Simulation summary

the N-terminated (10-11) surface of epsilon-phase TaN containing one O-on-Ta point defect at a depth of 0.6 Å (O shifts off the site during geometry optimization) was studied in r2SCAN+rVV10 on rescaled rev-vdW-DF2 geometries (remark: the same calculation in rev-vdW-DF2 missed its lab check on pure metals; metastable, as the impurity lies over 1 eV lower away from the site), where its ΔE for host + H2O(g) → host with O replacing one Ta + H2(g) + Ta(s) equals 1.17 eV. Within rev-vdW-DF2, Si-terminated CoSi2(111) with one Co atom 3.8 Å below the surface replaced by Hf (Hf shifts off the site during geometry optimization) (remark: this method missed its lab check on pure metals; the thin clean slab is slightly more stable with its upper planes slid; a host atom moved far off its site) is found to have a Hf-on-Co substitutional formation energy E_form with chemical potentials from the elemental solids (Co ferromagnetic) of 2.04 eV. Pt in place of one Ru atom 3.0 Å below the Ru(10-10) surface was studied in r2SCAN+rVV10 on rescaled rev-vdW-DF2 geometries (remark: the same calculation in rev-vdW-DF2 missed its lab check on pure metals), where its substitution energy of Pt for Ru relative to bulk Pt and bulk Ru equals 0.13 eV and its ΔE_seg (this site minus the equivalent site at 4.6 Å depth) equals 0.21 eV. Within rev-vdW-DF2, the Sb_W defect 5.1 Å beneath the Si-terminated surface of tetragonal WSi2(112) (remark: this method missed its lab check on pure metals) is found to have a substitution energy of Sb for W (Sb referenced to gas-phase SbH3 minus 3/2 H2, W to solid W) of 3.58 eV. Mg_Si in PtSi(011) (Si-terminated, top-plane site) (lattice parameters b < a < c) was studied in BEEF-vdW on rescaled rev-vdW-DF2 geometries (remark: the same calculation in rev-vdW-DF2 missed its lab check on pure metals), where its substitution energy of Mg for Si relative to bulk Mg and bulk Si equals -0.79 eV and its ΔE_seg (this site minus the equivalent site at 5.1 Å depth) equals -0.31 eV. Within BEEF-vdW on rescaled rev-vdW-DF2 geometries, Si in place of one Ti atom 4.2 Å below the Si-terminated C49-TiSi2(021) surface (axes a < c < b) (remark: the same calculation in rev-vdW-DF2 missed its lab check on pure metals; the real surface would probably be partly covered by its own adatoms) is found to have a substitution energy of Si for Ti relative to bulk Si and bulk Ti of 4.48 eV. Within BEEF-vdW on rescaled rev-vdW-DF2 geometries, In substituting for one W atom at a depth of 4.6 Å in W(100) (remark: the same calculation in rev-vdW-DF2 missed its lab check on pure metals) is found to have a substitution energy of In for W (In referenced to gas-phase InH3 minus 3/2 H2, W to solid W) of 0.38 eV. the Si-terminated IrSi(011) slab with As substituted at one Si site 1.5 Å below the surface (lattice parameters b < a < c) was studied in r2SCAN+rVV10 on rescaled rev-vdW-DF2 geometries (remark: the same calculation in rev-vdW-DF2 missed its lab check on pure metals), where its substitution energy of As for Si (As referenced to gas-phase AsH3 minus 3/2 H2, Si to solid Si) equals 0.29 eV.